First-principles data

According to rev-vdW-DF2, Sn5CdMg2O8 in Pm, no. 6 has a theoretical electronic band gap of 0.29 eV. According to MACE-MPA-0+D3(BJ) (machine-learned potential), TiSi3O8 in R3m, no. 160 has a volume of 18.8 A^3/atom.